DFT results

Within r2SCAN, the recoil ejection of HfCl from the surface of rearranged form of bare monoclinic HfO2(001), then modified (added HCl: 5.7 per nm²) (outward-normal kick to the whole HfCl group, 5 Hf-O and 1 Hf-Cl bonds to the surface, Hf 2.21 Å below the highest atom, 1.06 nm² cell, 0 K) is found to have a mean Bader charge of the O bonded to it (before the kick) of -1.32 e.
Os diffusion by exchange with a vacancy in AlTa2C [P6_3/mmc, #194] (on the Al sublattice, in a pair with one Al vacancy) was studied in optB86b-vdW on r2SCAN geometries (remark: not checked against measurements; activation energies built on it missed their lab check), where its migration barrier (within the (001) plane) equals 1.08 eV and its top of the highest hop in which the guest moves (above the lowest guest-vacancy pair) equals 1.08 eV.